We ran DFT (r2SCAN) on CuFeIrS₄ in #74 (remark: only rough, in a semimetal) and found that its ratio of the second-greatest to the greatest of the three principal plasma energies is 0.52.
We ran DFT (r2SCAN) on Sm3Ge2Si2 in Immm and found that its ratio of the second-greatest to the greatest of the three principal plasma energies is 0.70, its share of sunlight that a flat surface absorbs is 47 %, its transmittance of daylight through a film 10 nm thick is 29 %, its plasmonic quality −ε1/ε2 at 800 nm is 0.00, its reflectance at 800 nm is 55 % and its contrast of the reflectance between polarisations at 800 nm is 2 points.
When Mo2S3 in P21/m is calculated with DFT (r2SCAN), the ratio of the second-greatest to the greatest of the three principal plasma energies is 0.29, the share of sunlight that a flat surface absorbs is 58 %, the transmittance of daylight through a film 200 nm thick is 0.00 %, the plasmonic quality −ε1/ε2 at 555 nm is 0.00, the reflectance at 555 nm is 40 % and the contrast of the reflectance between polarisations at 555 nm is 8 points.
We ran r2SCAN+rVV10 on Cu₃TeSe₄ in #65 and found that its ratio of the second-greatest to the greatest of the three principal plasma energies is 0.93, its share of sunlight that a flat surface absorbs is 30 %, its transmittance of daylight through a film 10 nm thick is 23 %, its plasmonic quality −ε1/ε2 at 633 nm is 0.68, its reflectance at 633 nm is 70 % and its contrast of the reflectance between polarisations at 633 nm is 13 points.